First-principles data

## Th₃Si₂S(105) slab in #71
r2SCAN results
electron work function: 3.08 eV

## Ti4PbC3 in P63/mmc, (0001) surface
r2SCAN+rVV10 results
electron work function: 4.80 eV

## NbTe₃(101̄) slab in #11
r2SCAN+rVV10 results
electron work function: 4.63 eV

## Lu₃Pt₄(43̄1̄1) slab in #148
r2SCAN results
electron work function: 3.80 eV

## ErPd₃Zn₂(0001) slab in #164
r2SCAN results
electron work function: 4.57 eV

## HfZr₄O(301) slab in #15
r2SCAN+rVV10 results
electron work function: 3.20 eV

## Ta₃Al₂N(211) slab in #213
r2SCAN+rVV10 results
electron work function: 3.92 eV

## Pd₃Au₅(111) slab in #65
RPBE results
electron work function: 4.98 eV